ordered In0.2Ga0.2Al0.6Sb (space group Cm), -0.8% biaxial strain in the (001) plane by GAM (remark: doubtful: the gap is so narrow that the bands may be inverted) => hole mass (harmonic mean over directions) 0.064 m_e
NaGaAsH (space group P6_3mc) by EV93 => hole mass (harmonic mean over directions) 0.234 m_e
C10H6Te2 (space group P-1) by rVV10 => hole mass (harmonic mean over directions) 1.591 m_e
ZnSnP2 (space group Aem2) by PBEsol (remark: doubtful) => hole mass (harmonic mean over directions) 0.139 m_e
LiCdInSe3 (space group Cm), +1% biaxial strain in the (010) plane by r2SCAN (remark: doubtful) => hole mass (harmonic mean over directions) 0.466 m_e
LiNbO2 (space group P63/mmc), +3% uniaxial strain along [1-100], other dimensions held by PBEsol => hole mass (harmonic mean over directions) 0.602 m_e, energy relative to the unstrained cell 10.42 meV/atom, uniaxial stress, positive in tension 12.05 GPa
C38H22 (space group P2_1/c), at 2 GPa by r2SCAN+D3(BJ) (remark: doubtful: the cell isn't fully relaxed) => hole mass (harmonic mean over directions) 2.197 m_e
Mg6S5Se (space group C2/m) by vdW-DF2 (remark: doubtful) => hole mass (harmonic mean over directions) 0.509 m_e
rhombohedral perovskite LaGaO3 by WC => hole mass (harmonic mean over directions) 1.302 m_e
YSCl (space group Pmmn) by MGGAC (remark: doubtful: the result may have an error that comes from the set-up or the analysis) => hole mass (harmonic mean over directions) 0.678 m_e
C6H10Br2HgN2S4 (space group P-1) by rVV10 (remark: doubtful) => hole mass (harmonic mean over directions) 3.541 m_e
SrBi2O4 (space group C2/m), -2% biaxial strain in the (100) plane by r2SCAN+D3(BJ) (remark: doubtful) => hole mass (harmonic mean over directions) 1.470 m_e
Li2TlNbO4 (space group I-42m) by MS-PBEl (remark: doubtful) => hole mass (harmonic mean over directions) 3.099 m_e
Cs2Rb2AgAuP2 (space group C2), +3.6% shear strain between [010] and [100] by r2SCAN => hole mass (harmonic mean over directions) 1.705 m_e, energy relative to the unstrained cell 0.425 meV/atom, shear stress 0.111 GPa
Fr2Sb3 (space group Fmmm) by PBEsol (remark: doubtful: the gap is so narrow that the bands may be inverted) => hole mass (harmonic mean over directions) 0.371 m_e
Mg4Hg3S6Se (space group R3m) by PBEsol => hole mass (harmonic mean over directions) 0.267 m_e
AlGeP (space group P3m1) by r2SCAN => hole mass (harmonic mean over directions) 0.181 m_e, median energy of the optical transitions 4.579 eV
La3CuPbSe7 (space group P6_3) by r2SCAN => hole mass (harmonic mean over directions) 0.967 m_e
delafossite ScCuO2 (space group R-3m) by PBEsol (remark: doubtful) => hole mass (harmonic mean over directions) 0.901 m_e
CuCNS (space group P63mc), +3.38% shear strain between [0001] and [11-20] by PBEsol+D3(BJ) => hole mass (harmonic mean over directions) 0.822 m_e
Y6ScInN8 (space group P2/m) by optB88-vdW => hole mass (harmonic mean over directions) 0.453 m_e
ordered Cd0.2Zn0.8S0.4Se0.6 (space group R3m), +2.4% biaxial strain in the (0001) plane, other dimensions held by optPBE-vdW => hole mass (harmonic mean over directions) 0.250 m_e
CdSe (space group R-3m) by MVS => hole mass (harmonic mean over directions) 0.719 m_e; vs measured: CdSe (P63mc): hole mass 0.6 m_e
C22H12S2 (space group P2_1), at 6 GPa by SCC-DFTB+LJ (tight binding) => hole mass (harmonic mean over directions) 3.488 m_e
HfO3 (space group Cmcm), +1% biaxial strain in the (010) plane, other dimensions held by MS0 (remark: doubtful) => hole mass (harmonic mean over directions) 3.556 m_e
BaAu2SiSe4 (space group I222) by PBEsol => hole mass (harmonic mean over directions) 0.321 m_e, shear modulus (Hill average) 9.65 GPa, Young's modulus (Hill average) 26.39 GPa, Poisson's ratio (Hill average) 0.368, longitudinal speed of sound in a polycrystal 2.587 km/s
KLaTi2O6 (space group Amm2) by BLYP (remark: doubtful) => hole mass (harmonic mean over directions) 1.238 m_e
BaRa2Sc3Si3H3 (space group R3) by r2SCAN (remark: doubtful) => hole mass (harmonic mean over directions) 1.178 m_e
NaBiW2O8 (space group C2/m) by r2SCAN => hole mass (harmonic mean over directions) 1.303 m_e
C6H2Br2N2O (space group P212121), at 4 GPa by rev-vdW-DF2 (remark: doubtful) => hole mass (harmonic mean over directions) 5.292 m_e
Sc2H2ClBr3 (space group P3m1) by LDA => hole mass (harmonic mean over directions) 1.552 m_e
γ-Ge3N4 by BLYP+D3(BJ) (remark: doubtful) => hole mass (harmonic mean over directions) 0.985 m_e